Calculated properties

MgZn2CdS2Se2 in Pm, No. 6 | HSE06 | mean distance from S to its 4 nearest neighbours: 2.455 Å